Simulation summary

When the Σ59 (7-13)[11-2] symmetric tilt grain boundary in fcc Al is calculated with r2SCAN (remark: this method missed its lab check), the interfacial energy of the grain boundary is 0.649 J/m^2 and the ΔV/A is 0.48 Å.
We ran RPBE on the (325̄1) twin grain boundary in WC-structured WC (remark: not checked against measurements; a lower structure may exist) and found that its specific grain boundary energy is 3.864 J/m^2.
We ran r2SCAN on the Σ11 (441)/(-2-25)[1-10] asymmetric tilt grain boundary in rock-salt MgO (remark: not checked against measurements) and found that its specific grain boundary energy is 2.675 J/m^2 and its ΔV/A is 0.95 Å.
We ran RPBE on the Σ5 (310)[001] symmetric tilt grain boundary in fcc Cu (remark: the same calculation in r2SCAN missed its lab check) and found that its specific grain boundary energy is 0.787 J/m^2.